Computed values

With HSE06+D3, we obtain for tetragonal Zn2AsBr [I-42d] a theoretical band gap of 2.18 eV.
With PBE0, we obtain for orthorhombic lutetium(III) oxide [Amm2] a theoretical band gap of 5.29 eV. Experiment gives Lu2O3 (Ia-3) a band gap of 5.5 eV.
With DFT-HSE06, we obtain for half-Heusler TiPtGe a theoretical band gap of 1.63 eV.
Calculations on monoclinic LaLu(BO3)2 [P21/m] with DD-r2SCANH with spin-orbit coupling yield a theoretical band gap of 7.41 eV.
Calculations on triclinic NSOF7 [P1] with DFT-HSE06 yield a theoretical band gap of 5.37 eV.
Calculations on trigonal Mg3Ge3Se4S2 [P-3m1] with HSE06+D3 yield a theoretical band gap of 0.57 eV.
With DD-RSH-CAM with spin-orbit coupling, we obtain for α-selenium(IV) oxide a theoretical band gap of 6.56 eV.
With DFT-r2SCAN, we obtain for perovskite-type rubidium niobate [Amm2] a theoretical band gap of 2.77 eV.